DFT results

orthorhombic Zn₆AuAg₅ [Cmmm] / r2SCAN / occupation n_4d per Ag atom: 9.9 / occupied Ag 4d band center relative to the Fermi level: -5.43 eV / occupation n_5d per Au atom: 9.8 / occupied Au 5d band center relative to the Fermi level: -5.19 eV / occupation n_3d per Zn atom: 10 / occupied Zn 3d band center relative to the Fermi level: -7.88 eV
orthorhombic HfCuTlS₃ [Cmcm] / r2SCAN / occupation n_6s per Tl atom: 1.9 / thallium 6s band centre (filled states only, valence band top at zero): -4.84 eV / occupation n_6p per Tl atom: 0.9 / occupation n_3d per Cu atom: 9.6 / copper 3d band centre (filled states only, valence band top at zero): -2.41 eV / occupation n_5d per Hf atom: 2.7